First-principles data

* rhombohedral HgAsP (R3m): SevenNet-0 (machine-learned potential) (remark: doubtful: it relaxed to a cell whose proportions differ from the given one's by over 8%) lowest zone-center optical phonon frequency (negative if imaginary) 10.03 cm^-1
* orthorhombic TiMo₅NiPt (Pmm2): EAM (force field) lowest zone-center optical phonon frequency (negative if imaginary) 102.7 cm^-1
* monoclinic CoTi₂Si₂ (C2/m): PET-OMat-S (machine-learned potential) lowest zone-center optical phonon frequency (negative if imaginary) 142.0 cm^-1
* rhombohedral RbGdTe₂ (R3̄m): PET-OMat-S (machine-learned potential) lowest zone-center optical phonon frequency (negative if imaginary) 58.70 cm^-1
* Ta5Re3 (P4/mmm): HSE06 lowest zone-center optical phonon frequency (negative if imaginary) 72.56 cm^-1
* tetragonal As₂O₂Se (I4/mmm): MACE-MPA-0 (machine-learned potential) lowest zone-center optical phonon frequency (negative if imaginary) -127.7 cm^-1
* hexagonal Pd₅Ni (P6̄2m): EAM (force field) lowest zone-center optical phonon frequency (negative if imaginary) 87.56 cm^-1
* cubic PdAgZnAl (F4̄3m): HSE06 lowest zone-center optical phonon frequency (negative if imaginary) 111.2 cm^-1
* La2S2Se (R-3m): PET-OMat-S+D3(BJ) (machine-learned potential) lowest zone-center optical phonon frequency (negative if imaginary) 75.19 cm^-1
* Mo4Al (I4/m): PET-OMat-S (machine-learned potential) lowest zone-center optical phonon frequency (negative if imaginary) 175.7 cm^-1
* trigonal Zr₂Ni₁₂Si₇ (P3̄): MACE-MPA-0 (machine-learned potential) lowest zone-center optical phonon frequency (negative if imaginary) -88.09 cm^-1
* tetragonal Sc₃AuIn₂ (P4/mmm): MACE-MPA-0 (machine-learned potential) lowest zone-center optical phonon frequency (negative if imaginary) 55.40 cm^-1